DFT results

A boron–manganese defect pair (B_Ga–Mn_Ga) in wurtzite GaN in P63mc, #186 (charge +1, spin 3/2, about C1 symmetry, nucleus: Ga with 4 N at 1.93 to 2.01 Å, 3.17 Å from the atom with the most spin) was studied in r2SCAN on HSE06 geometries, where its quadrupole coupling eQVzz/h of ⁶⁹Ga equals 21.8 MHz and its net spin on the atom (in its Voronoi cell) equals 0.007 electrons. Within HISS + one-dimensional multiphonon theory with HSE06 coupling, a nitrogen–lithium defect pair (N_O–Li_i) in α-quartz SiO2 (spin state with total moment 1 μB for defect charge +1 and 0 μB for defect charge 0) (remark: such values missed their lab check badly, and real capture can be far faster) is found to have a direct multiphonon capture cross-section at 300 K (hole capture at charge 0) of 2.3e-20 cm². Within PBEsol ΔSCF on r2SCAN+rVV10 geometries, an I atom (in H2ISi; bonded to Si, and to Si of the surface) of reacted SiH2I2 (split into H2ISi (on N and Si) and I (on Si)) on bare β-Si3N4(0001) (coverage 0.67 per nm²) (remark: not checked against measurements; the surface is metastable, as it has a lower form; other products may be lower) is found to have a core-level I 3d5/2 binding-energy shift (relative to I bonded to Si in gaseous SiH2I2) of -0.12 eV. Within RPBE, diffusion of nitrogen along the Σ3 (112)[1-10] symmetrical tilt grain boundary in body-centered cubic tantalum (remark: the same calculation in r2SCAN missed its lab check) is found to have an activation energy including any defect formation (along [1-10]) of 1.84 eV, an activation energy including any defect formation (along [11-1]) of 1.82 eV, an activation energy in the easiest direction minus the bulk's of 0.43 eV and an activation energy in the easiest direction minus the bulk's, plus the segregation energy of 0.05 eV.